Computed values

formula & symmetry & system & theory & remark & work function [eV] \\
\hline
ZrPtIn & F$\bar{4}$3m & (110)-oriented surface, film thickness 6.7 Å & PBEsol & - & 4.00 \\
WMo$_2$SnS$_8$ & Pm & atomically thin sheet, layer count 2 & r2SCAN+D3(BJ) & doubtful & 5.86 \\
Ir$_3$Co & I4/mmm & (100)-oriented surface, film thickness 7.5 Å & HSE06 & - & 5.11 \\
CeCoGe3 & - & (100) film, about 11 Å thick & HSE06 & - & 4.10 \\
SrCu3Si2 & P63/mmc & (10-10) surface, 3.5 Å film & PBEsol & doubtful & 3.56 \\
BaCaF2 & R-3m & (10-10) surface, 3.8 Å film & r2SCAN & doubtful & 2.52 \\
Y4CuZn2Ga & R-3m & (11-20) surface, 9.9 Å film & HSE06 & - & 3.48 \\
Ca$_4$Se$_3$ & R$\bar{3}$m & (10$\bar{1}$1)-oriented surface, film thickness 7.1 Å & PBEsol & - & 3.61 \\